Within r2SCAN, the oxygen interstitial (O_i) in the vicinity of the SiO2–4H-SiC(11-20) interface (3.5 Å into the amorphous SiO2 from interface 1, bonded to 1 O + 1 Si at charge +1, bonded to 2 Si at charge -2) (remark: one site in one model; the defect moves or rebonds away from this site; not converged with the cell's size; the same calculation in HSE06 missed its lab check) is found to have an effective correlation energy U_eff at charge state 0 of 2.56 eV.